{"formula": "S on Si's site with added H near the interface of SiO2 on Si0.75Ge0.25(001) strained to Si", "case": "3.9 Å into the Si0.75Ge0.25 from interface 1", "xc": "HSE", "remark": "one site in one model; not checked against measurements", "passivation reaction energy (negative if exothermic) exchanging atoms with H2 molecules (Fermi level at mid-gap of Si0.75Ge0.25) [eV]": -0.51}
{"formula": "amorphous In-Ga-Zn oxide (In:Ga:Zn = 5:1:6)", "case": "Zn atom (bonded to 4 O; to 5 O without the defect; 2.68 Å from the defect) at an O vacancy with one H 2.7 Å away (charge -1; as H on metal; the missing O was bonded to 2 In and 2 Zn; the metals nearest to the vacant site are In at 1.7 Å, Zn at 1.9 Å, In at 2.0 Å, Zn at 2.7 Å and Ga at 3.6 Å)", "xc": "HSE06 on r²SCAN geometries", "remark": "such values missed their lab check; a learned potential made the glass; it may ionize in a larger cell; metals trap two of the electrons, and in HSE06 such forms are almost never as stable as charge +1", "quadrupole coupling C_Q of ⁶⁷Zn [MHz]": -19.4}
{"formula": "aqueous oxidation of the Si-Si bond of SiH(NH2)2-SiH3 (a cluster model of silicon-rich nitride) by H2O2", "case": "with 3 more explicit water molecules and 1 mol dm⁻³ etchant, oxidation in more than one step, not the most favourable route found", "xc": "r²SCAN-D4/SMD//B3LYP-D4", "remark": "this method missed its lab check", "Gibbs energy barrier at 25 °C (largest rise from the reactants or any minimum reached first) [kJ/mol]": 49.7}
{"formula": "a Ga vacancy near the interface of Al2O3 on Ga-terminated GaAs(001)", "case": "3.2 Å into the GaAs from interface 1, the upper cation-terminated (001) face of GaAs against Al2O3, at a site bonded to 4 As", "xc": "TASK", "remark": "one site in one model; a metastable level in HSE06; includes a wider rearrangement of the stack; not converged with the cell's size; the same calculation in HSE06 missed its lab check", "transition level above valence band of GaAs (0/-1) [eV]": 0.61, "transition level above valence band of GaAs (-1/-2) [eV]": 0.80}
{"formula": "bare, unpassivated (10-10) GaN", "case": "surface Ga atom (bonded to 3 N, and to Cl of the adsorbate; level with the adsorbate-free surface's top heavy atom) beside intact adsorbed AlMe2Cl, coverage 1.01 × 10¹⁴ cm⁻²", "xc": "r²SCAN ΔSCF on r²SCAN+rVV10 geometries", "remark": "its lab check passed, but had no case like this; at best metastable, as a reacted form is lower", "core-level Ga 2p3/2 binding-energy shift (relative to the substrate's own line) [eV]": 0.84, "initial-state part of the Ga 2p3/2 shift (relative to the substrate's own line) [eV]": 0.66, "final-state (screening) part of the Ga 2p3/2 shift (relative to the substrate's own line) [eV]": 0.18}
{"formula": "cluster of 4 Pd atoms on Al(111)", "case": "not reacted with the substrate", "xc": "GGA-PBEsol", "remark": "the same calculation in r2SCAN+rVV10 missed its lab check; a larger cell may hold a lower, longer shape; rests on an intact structure that is metastable against reacting with the surface", "energy of the heaped or upright form less the flat-lying form [eV]": 1.81}
{"formula": "Si(001)-(2×1):H", "case": "reaction Si(SiH3)4(g) + H* → Si(SiH3)3* + SiH4(g) (exchange with a surface group; the two bonds swap partners) at a surface Si atom, simulation cell of area 2.36 nm²", "xc": "HSE06-D3(BJ)//r²SCAN+rVV10", "remark": "its k-points omit Γ, so the gap may be too wide", "lowest unoccupied level of the slab (after the step, with any gaseous product gone, relative to vacuum) [eV]": -3.23}
{"formula": "hydroxylated wurtzite ZnO(0001) surface with a bridging OH density of 5.6 nm⁻²", "case": "reaction OH* + N2H4 → NHNH2* + H2O (surface group's replacement), surface supercell of 1.08 nm²", "xc": "RPBE//r²SCAN+rVV10", "remark": "not checked against measurements; a more strongly bound state lies off this path; the polar slab has an unscreened field; the product isn't quite the equation's", "activation barrier (from the adsorbed state) [eV]": 0.17, "overall barrier (largest rise from any state to a later one, desorption included) [eV]": 0.65}
{"formula": "reaction Al(CH3CH(CH2)CH3)3* → Al(CH3CH(CH2)CH3)2* + CH3CH(CH2)CH3* on Al-terminated θ-CuAl2(001) precovered with 1.6 hfac per nm²", "case": "1.83 nm² cell, hfac: hexafluoroacetylacetonate", "xc": "harmonic transition-state theory on r²SCAN+rVV10//rev-vdW-DF2", "remark": "the same calculation in rev-vdW-DF2 missed its lab check on clean surfaces' barriers; the barrier may be far too high, as the top wasn't joined to the reactant; no saddle, as the path falls straight to the products; may be too fast, as any rise to the separated fragments isn't counted", "log10 of the reaction probability per collision from the gas (300 °C, if the layer doesn't block it)": -2.3}
{"formula": "isolated Cu adatom on Ag(111) under 1.5% biaxial compressive strain", "xc": "RPBE", "remark": "not checked against measurements", "hopping diffusion barrier in the easiest direction [eV]": 0.068}
{"formula": "isolated Ir atom dissolved in a-SiO2 (OH:Si = 1:6)", "case": "q = -1, ensemble mean over amorphous models, lowest-energy site in each", "xc": "r²SCAN", "remark": "this method missed its lab check; the glass is a bond-switching model", "distance from Ir to its nearest atom [Å]": 1.53}
{"formula": "amorphous Si2N2O with 1.7 NH2, 3.4 OH and 3.4 NH per nm²", "case": "reaction NH2* + N2H4 → NHNH2* + NH3 (surface group's replacement), 1.18 nm² cell", "xc": "HSE06-D3(BJ)//r²SCAN+rVV10", "remark": "not checked against measurements; its edge-sharing tetrahedra may be unusually reactive; one patch of a glass that a learned potential made", "reaction energy (from the separated reactants to the separated products) [eV]": -0.07, "reaction energy (from the separated reactants to the adsorbed products, before desorption) [eV]": -0.58, "desorption energy of the gaseous product [eV]": 0.51}